Task: estimate the r2SCAN with HSE06 band edges result for the Sc self-interstitial (Sc(i)) in ScVO4 (Cmcm) (in the growth that favours it most) (remark: further charges may be stable).
Answer: E_form at the VBM (q = +1) -0.76 eV

Q: What does r2SCAN+rVV10 give for SiO2(100) (I-42d) covered by monoclinic Cu6Sn5(100)?
A: The interface dipole potential is -0.54 eV.

Task: estimate the r2SCAN with HSE06 band edges result for a K-on-Zr substitution (K(Zr)) in polar orthorhombic ZrO2 (in the growth that favours it most).
Answer: E_form at the VBM (q = +3) 3.19 eV, E_form at the VBM (q = +2) 4.18 eV, E_form at the VBM (q = -1) 6.78 eV, E_form at the VBM (q = -2) 8.27 eV and E_form at the VBM (q = -3) 9.85 eV

Q: What does r2SCAN+rVV10 with HSE06 band edges give for a S-on-F substitution (S(F)) in SnPO3F (P2_1/c) (in the growth that favours it most)?
A: The E_form at the VBM (q = 0) is 1.35 eV.